formula  space group  system  theory  computed electronic band gap [eV]  experimental value
Cs4HF2Br  Pmmm  -  DFT-HSE06  4.31  -
CdHg₂SeTe₂  Cmc2₁  (100)-oriented surface, slab thickness = 13.5 Å  DFT-HSE06  1.41  -
Pd₇BiTe₂  I4/mmm  -  DFT-HSE06  0.00  -
anticotunnite dimagnesium silicide  -  (010)-oriented surface, slab thickness = 10.4 Å  vdW-DF2  0.00  bulk Mg2Si (antifluorite, Fm-3m): band gap 0.77 eV (0 K)
SnSb₂Te₄  C2/m  -  DFT-HSE06  0.51  -
KAgLa₂Cd₂F₁₂  P6̄  -  RS-DDH  6.52  -
TiSnSe₄  P2/c  free-standing 2D crystal, 2L  MGGAC  0.85  -
FrNaH2  P4/nmm  (100) surface, 13.5 Å film  HISS  3.69  -
SrY₄Se₅  C2/m  (110)-oriented surface, slab thickness = 7.7 Å  BEEF-vdW  0.00  -
Ca₂Mg₄Zn  R3̄m  (0001)-oriented surface, slab thickness = 14.8 Å  DFT-HSE06  0.00  -
K₃NiO₂  P4₂/mnm  -  r2SCAN+rVV10  0.82  -
ZrAgAl  P6̄m2  (112̄0)-oriented surface, slab thickness = 6.7 Å  r2SCAN+rVV10+SOC  0.00  -
Ru₂Co₂NiSi₁₀  -  thin (110)-oriented layer, thickness ≈ 9 Å, indices referred to the ordered cell  HSE12  0.00  -
Y4ScAu5  P4/mmm  (110) surface, 9.9 Å film  DFT-HSE06  0.00  -
Sn2Ge3SeTe4  R3m  (11-20) surface, 8.7 Å film  DFT (LDA)  0.72  -
Ga2GeSe  I-42d  (110) surface, 4.0 Å film  vdW-DF-cx  1.52  -
Sc5Co2In4  Pbam  -  DFT-HSE06  0.00  -
Sn₂GeSiO₈  Imm2  (010)-oriented surface, slab thickness = 9.7 Å  DFT-PBEsol  0.77  -
Sc2InN  Cmcm  (001) surface, 4.5 Å film  r2SCAN+D3(BJ)-ATM  0.00  -
Sc₄PdIn₃  P4/mmm  (110)-oriented surface, slab thickness = 7.0 Å  HSEsol  0.00  -
1T-PtSe2  P-3m1  -  DFT-r2SCAN  0.00  PtSe2 (1T, P-3m1): band gap 0.62 eV (film, bilayer, scanning tunneling spectroscopy)
monoclinic aluminum orthoniobate  -  (001)-oriented surface, slab thickness = 6.2 Å  HSE06@PBE  5.72  -
lead hexafluorozirconate  Cmme  (110)-oriented surface, slab thickness = 12.5 Å  DFT-r2SCAN  5.81  -
UPdIn  P6̄2m  (101̄0)-oriented surface, slab thickness = 6.2 Å  DFT-PBEsol  0.00  bulk UPdIn (ZrNiAl type, P-62m): band gap 0 eV (a metal, no gap)